HSE06 gives tetragonal AgRuNi₂C in P4/mmm, tetragonal a near-Fermi-level density of states (DOS, window half-width ≈ 0.2 eV) of 0.556 states/eV per atom, a GH of 90.14 GPa, a VRH Young's modulus of 238.1 GPa, an elastic stiffness constant C11 of 325.6 GPa, an elastic stiffness constant C12 of 157.6 GPa and an elastic stiffness constant C13 of 130.7 GPa. PET-OMat-S (machine-learned potential) gives orthorhombic NbNi in Pmma, orthorhombic (-1.2% strain applied along the [001] axis) a volume per atom of 14 Å^3/atom. r2SCAN predicts that rhombohedral In₄AlN₄Sb in R3m, rhombohedral has a volume per atom of 18 Å^3/atom. PBEsol+DMFT gives monoclinic FeNb₂S₆ in Cm, monoclinic (ordered, space group Cm, 56% unlike pairs) a largest screened d-shell local moment in the paramagnetic phase of 0.461 μ_B, a largest equal-time local magnetic moment of any d shell of 1.760 μ_B and a quasi-particle mass in units of the bare band mass of 1.521.